Computed values

surface reaction CHCHC(O)CHCHC(ads) + O(ads) → CCHCHC(O)CHC(ads) + OH(ads) on Mo(110) by harmonic transition-state theory on r²SCAN+rVV10//rev-vdW-DF2 (remark: the same calculation in rev-vdW-DF2 missed its lab check on barriers) => log10(k_f/s⁻¹) at 200 °C, per site at unit coverages -3.6, log10(k_f/s⁻¹) at 300 °C, per site at unit coverages -0.7, log10(k_f/s⁻¹) at 400 °C, per site at unit coverages 1.4, 300 °C reverse rate constant per site at unit coverages, log10(k/s⁻¹) 7.1
reaction Al(acac)(CH3)2* → Al(CH3)2* + acac* on Ru(10-15), acac: acetylacetonate by harmonic transition-state theory on RPBE//rev-vdW-DF2 (remark: only an estimate, as no saddle converged; further bonds break past the saddle) => log10 of the forward rate coefficient in s⁻¹ at 200 °C 13.0, log10 of the forward rate coefficient in s⁻¹ at 300 °C 13.1, log10 of the forward rate coefficient in s⁻¹ at 400 °C 13.1, 300 °C reverse rate constant per site at unit coverages, log10(k/s⁻¹) 6.6, base-10 logarithm of the reactive sticking coefficient at 300 °C -4.7
the reaction SiN(C(CH3)(NCH3))(CH3)* → Me-amd* + Si* on Ir(111), Me-amd: N,N'-dimethylacetamidinate by harmonic transition-state theory on optB88-vdW//rev-vdW-DF2 (remark: the same calculation in rev-vdW-DF2 missed its lab check on barriers) => log10 of the forward rate coefficient in s⁻¹ at 200 °C 11.5, log10 of the forward rate coefficient in s⁻¹ at 300 °C 11.7, log10 of the forward rate coefficient in s⁻¹ at 400 °C 11.8, 300 °C reverse rate constant per site at unit coverages, log10(k/s⁻¹) 8.5